{"compound": "Na2TaSbO6", "space_group": "P21/c, No. 14", "method": "SevenNet-0 (machine-learned potential)", "Hill-averaged shear modulus GH [GPa]": 90.07, "modulus of elasticity (Hill average) [GPa]": 217.8, "Γ-point frequency of the computational cell's topmost phonon branch [cm-1]": 847.4, "ΔH_mix relative to NaTaO3 (Pnma) and NaSbO3 (Pnma) [meV/atom]": -11.61, "polycrystalline Poisson's ratio ν (Hill average)": 0.209, "longitudinal sound speed in the polycrystalline material [km s⁻¹]": 6.293}
{"compound": "Sc2NiAl3", "space_group": "P-3m1", "method": "PET-OMat-S (machine-learned potential)", "Hill-averaged shear modulus GH [GPa]": 30.46, "modulus of elasticity (Hill average) [GPa]": 81.71, "Γ-point frequency of the computational cell's topmost phonon branch [cm-1]": 360.1, "polycrystalline Poisson's ratio ν (Hill average)": 0.341, "longitudinal sound speed in the polycrystalline material [km s⁻¹]": 5.782, "aggregate shear-wave velocity VS [km s⁻¹]": 2.837}
{"compound": "In4GaP2As3", "space_group": "Imm2, No. 44", "method": "PET-MAD-S 1.6 (machine-learned potential)", "Hill-averaged shear modulus GH [GPa]": 29.69, "modulus of elasticity (Hill average) [GPa]": 76.50, "polycrystalline Poisson's ratio ν (Hill average)": 0.288, "Vickers hardness (empirical model) [GPa]": 4.483, "longitudinal sound speed in the polycrystalline material [km s⁻¹]": 4.393, "aggregate shear-wave velocity VS [km s⁻¹]": 2.396}
{"compound": "Cd5ZnSSe5", "space_group": "Cm, No. 8", "method": "RPBE", "Hill-averaged shear modulus GH [GPa]": 15.66, "modulus of elasticity (Hill average) [GPa]": 41.91, "polycrystalline Poisson's ratio ν (Hill average)": 0.338}
{"compound": "Sc2InAl2N5", "space_group": "R-3m, No. 166", "method": "MACE-MPA-0+D3(BJ) (machine-learned potential)", "Hill-averaged shear modulus GH [GPa]": 120.2, "modulus of elasticity (Hill average) [GPa]": 305.6, "C11 [GPa]": 415.5, "C12 [GPa]": 167.7, "C13 [GPa]": 111.0, "C33 [GPa]": 399.0}
{"compound": "MoW2C3", "space_group": "R32, No. 155", "method": "PET-MAD-S 1.6 (machine-learned potential)", "Hill-averaged shear modulus GH [GPa]": 210.6, "modulus of elasticity (Hill average) [GPa]": 514.2, "Γ-point frequency of the computational cell's topmost phonon branch [cm-1]": 585.5, "ΔH_mix relative to WC (P-6m2) and MoC (P-6m2) [meV/atom]": 6.862, "polycrystalline Poisson's ratio ν (Hill average)": 0.221, "longitudinal sound speed in the polycrystalline material [km s⁻¹]": 6.673}
{"compound": "AgCu", "space_group": "P3m1, No. 156", "method": "EAM (force field)", "Hill-averaged shear modulus GH [GPa]": 46.18, "modulus of elasticity (Hill average) [GPa]": 124.8, "C11 [GPa]": 224.1, "C12 [GPa]": 124.7, "C13 [GPa]": 89.71, "C33 [GPa]": 204.7}
{"compound": "Se2S7", "space_group": "P1, No. 1", "method": "PET-OMAD-S+D3(BJ) (machine-learned potential)", "Hill-averaged shear modulus GH [GPa]": 15.38, "modulus of elasticity (Hill average) [GPa]": 38.41, "Γ-point frequency of the computational cell's topmost phonon branch [cm-1]": 424.4, "polycrystalline Poisson's ratio ν (Hill average)": 0.248}
{"compound": "HfZr3O8", "space_group": "P1, No. 1", "method": "SevenNet-0 (machine-learned potential)", "Hill-averaged shear modulus GH [GPa]": 80.56, "modulus of elasticity (Hill average) [GPa]": 207.6, "Γ-point frequency of the computational cell's topmost phonon branch [cm-1]": 694.2, "ΔH_mix relative to HfO2 (P21/c) and ZrO2 (P21/c) [meV/atom]": -0.414, "polycrystalline Poisson's ratio ν (Hill average)": 0.288, "longitudinal sound speed in the polycrystalline material [km s⁻¹]": 6.379}
{"compound": "SnSiGe2", "space_group": "P-4m2, No. 115", "method": "DFT-r2SCAN", "Hill-averaged shear modulus GH [GPa]": 47.11, "modulus of elasticity (Hill average) [GPa]": 114.7, "ΔH_mix relative to SiGe (F-43m) and SnGe (F-43m) [meV/atom]": 49.92, "polycrystalline Poisson's ratio ν (Hill average)": 0.217, "longitudinal sound speed in the polycrystalline material [km s⁻¹]": 5.160, "aggregate shear-wave velocity VS [km s⁻¹]": 3.101}
{"compound": "Sc2AlIn2GaN6", "space_group": "C2, No. 5", "method": "SevenNet-l3i5 (machine-learned potential)", "Hill-averaged shear modulus GH [GPa]": 80.17, "modulus of elasticity (Hill average) [GPa]": 205.8, "Γ-point frequency of the computational cell's topmost phonon branch [cm-1]": 605.7, "ΔH_mix relative to Sc2AlIn3N6 (C2/m) and Sc2AlGa3N6 (C2/m) [meV/atom]": 9.160, "polycrystalline Poisson's ratio ν (Hill average)": 0.284, "longitudinal sound speed in the polycrystalline material [km s⁻¹]": 6.611}
{"compound": "β-Al2TiO5", "method": "rigid-ion Morse (force field)", "remark": "doubtful: it relaxed to a cell whose proportions differ from the given one's by over 8%", "Hill-averaged shear modulus GH [GPa]": 86.96, "modulus of elasticity (Hill average) [GPa]": 225.6, "polycrystalline Poisson's ratio ν (Hill average)": 0.297, "longitudinal sound speed in the polycrystalline material [km s⁻¹]": 9.035, "aggregate shear-wave velocity VS [km s⁻¹]": 4.854, "θD from the mean sound velocity [K]": 743.4, "measured": "Young's modulus = 18 GPa (300 to 1260 K, mean over range, likely microcracked ceramic), Poisson's ratio = 0.2"}